DFT results

With r2SCAN, we obtain for a neutral C interstitial in Hf3TaAl2C2 (P3m1) (32-atom cell) a density of states within about 0.4 eV of the Fermi energy of 0.315 states/eV per atom.

With PBEsol, we obtain for Ag-site Ir in chalcopyrite AgGaSe₂ (I4̄2d, tetragonal) (1 in every 8 substituted) (remark: doubtful: the moment doesn't fit the electron count, so bands are partly filled on this k-mesh) a net spin magnetisation per cell of 1.111 Bohr magnetons and a maximum local spin moment of 0.496 Bohr magnetons.

Calculations on Se-site P (site 3 of 4) in W₂RuSe₄ (P1̄, triclinic) (1 in every 16 substituted) with r2SCAN+D3(BJ)+SOC (remark: doubtful: it includes the strain energy of another functional's geometry) yield a substitution energy of 1.52 eV.

With r2SCAN, we obtain for a neutral Se antisite on the Si site in ordered Zr₀.₅Ti₀.₅SiSe (P4mm, tetragonal) (vs. pure elements, 24 atoms/cell) a formation energy E_f of 0.63 eV.